Calculated properties

LDA predicts that monoclinic In6BiNi2Pd (Pm) has a computed band gap of 0.0 eV.
r2SCAN predicts that cubic CuNi3O (Pm-3m) has a density of states within about 0.2 eV of the Fermi level of 0.843 states/eV per atom, a shear modulus (Hill average) of 46.98 GPa, a Young's modulus (Hill average) of 130.5 GPa, an elastic constant C11 of 330.9 GPa, an elastic constant C12 of 127.9 GPa and an elastic constant C44 of 26.41 GPa.
PBEsol+DMFT predicts that rhombohedral PtIn2CuO6 (R3) has a largest lasting moment of a d shell in the paramagnet of 0.917 μB and a largest instantaneous moment of a d shell of 0.973 μB.
r2SCAN predicts that monoclinic Ge4SeTe3 (Pm) has a computed band gap of 0.3 eV.